DFT results

gaseous SnClBr2, name: dibromochlorotin by ωB97X-D3(BJ) -> Hirshfeld atomic charge of Sn 0.44 e, Hirshfeld atomic charge of Cl -0.18 e, Hirshfeld atomic charge of each Br -0.13 e, Sn Hirshfeld spin population 0.54, Cl Hirshfeld spin population 0.13, Hirshfeld spin population per Br atom 0.17
the head-to-tail 90° domain wall on (101) in polar orthorhombic (Pca21) Hf0.5Zr0.5O2, a twin that exchanges a and c, by the operation (c,b,a), cations ordered in planes that alternate along b by LDA on r2SCAN+rVV10 geometries (remark: not checked against measurements) -> areal energy density of the domain wall 341 mJ/m², barrier for the whole wall to move one step, with oxygen staying in its cation tetrahedron 147.8 mJ/m²
HCOOH(a) → COOH(a) + H(a) on the Ir(111) facet by r2SCAN+rVV10//rev-vdW-DF2 (remark: the same calculation in rev-vdW-DF2 missed its lab check) -> energy barrier for the surface reaction from the adsorbed initial state 0.65 eV, ETS − E(gas-phase reactant) -0.31 eV
ruthenium at the coincidence-lattice interface of copper (111) with the titanium-terminated (111) face of TiN, solute at its lowest-energy site, one per 0.66 nm², with TiN strained -2.4% and -2.4% to fit a 4:3 surface-cell match at 30° rotation by r2SCAN (remark: an idealized interface, with no sites tried inside the TiN) -> minimum Ru-Ti distance from the solute 2.30 Å, minimum Ru-Cu distance from the solute 2.48 Å, Bader charge of the ruthenium solute -0.71 e, Hirshfeld magnetic moment of the Ru solute 0.00 μ_B, site volume of the Ru solute from Voronoi tessellation 12.8 Å^3
TiN(111) with a mixed O/OH termination (O:OH = 2:1) filling all sites of the next N layer, reacted O2 (turned into HO2 (with H from the slab, on Ti)), surface coverage 1.08 nm⁻² by r2SCAN on r2SCAN+rVV10 geometries (remark: an idealized termination; other products may be lower) -> Φ_(surface+adsorbate) 3.84 eV
β-Si3N4(0001) with OH and NH coverages of 6.0 and 6.0 nm⁻², etch step (*N)SiF3 + HF(g) + H2O(g) → *NH + H2O(g) + SiF4(g) (HF breaking the last Si-N back bond, with H2O as the proton's relay; once the site has reacted with 2 HF), 1.50 nm² surface cell by r2SCAN+rVV10 (remark: the surface is metastable, as it has a lower form) -> zero-point contribution to the activation barrier measured from the adsorbed reactant -0.13 eV, ZPE correction to ETS (referenced to the separated reactants) 0.04 eV, zero-point vibrational energy (ZPVE) correction to the coadsorption energy of the two unreacted molecules 0.17 eV, ZPE contribution to the overall reaction energy (reactants and products both separated) 0.08 eV
a free-standing (010) film of 6 cation layers cut from polar orthorhombic (Pca21) Hf0.5Zr0.5O2, polar axis c, Hf and Zr in alternate planes, with 2 NH3 taken up on each face per 27 Å² cell by LDA on r2SCAN+rVV10 geometries (remark: not checked against measurements) -> surface formation energy (mean of both faces, relative to the crystal and free NH3 at 0 K) 0.0 J/m^2, excess energy over the bulk monoclinic (P21/c) polymorph and free NH3 molecules at 0 K 51.5 meV per cation, energy of the uncleaved crystal above the bulk monoclinic phase (space group P21/c) 43.3 meV per cation, average adsorption energy E_ads per NH3 molecule, referenced to the clean slab (negative if favourable) -1.654 eV
polar orthorhombic (Pca21) ZrO2 with Ce on 12.5% of the cation sites, (111) layer biaxially strained by 0%, one Zr28Ce4O64 quasirandom cell, no configurational averaging by r2SCAN+rVV10 -> mass density ρ 6.153 g/cm3, effective polar vibrational mode frequency 286 cm⁻¹